DFT results

| Crystal | Symmetry | Theory | Energy of mixing ΔE_mix (reference states: MnCoGe and CrCoGe, both in space group P63/mmc) [meV per atom] |
|---|---|---|---|
| MnCrCo2Ge2 | C2/m, #12 | PET-OMat-S (machine-learned potential) | 1.391 |